Computed values

Compound	Functional	Mo–N distance in the transition state, breaking bond [angstrom]	Absolute value of the transition-state imaginary frequency, frozen slab [cm⁻¹]	net adsorbate charge at the transition state from Bader analysis [e]	Zero-point energy correction to the forward activation energy [eV]
reaction Mo(N(CH3)2)3(NH3)* → Mo(N(CH3)2)2(NH3)* + N(CH3)2* on Mo/N-terminated β-Mo2N(001)	rev-vdW-DF2	2.66	63	-0.71	-0.06